Simulation summary

PdZrTe in P4/nmm
functional: r2SCAN meta-GGA
volume: 21.5 Å3/atom

Cs<sub>4</sub>TiO<sub>4</sub> in P4<sub>2</sub>/nmc, no. 137
functional: r2SCAN meta-GGA
volume: 24.2 Å3/atom